Calculated properties

Calculations on scheelite-type calcium molybdenum oxide with DFT-PBE yield an energy of formation of -2.55 eV per atom. Experimentally, it has a formation enthalpy of -1544.6 kJ/mol (298 K).